Computed values

Formula; Symmetry; System; Method; γ_surf [J/m²]
FeCsCl₄(100) slab; Pnma; top layer Cl, then Cs; r²SCAN+U+rVV10; 0.20
V₂Zn₂O₇(001) slab; P1̄; top layer 2 O, then Zn; r2SCAN; 0.53
SeO2; P212121; (001) surface, ending in O over Se; r²SCAN+rVV10; 0.46
IrBaF₆(112̄0) slab; R3̄; top layer F, then F, F and BaIr; r2SCAN; 0.27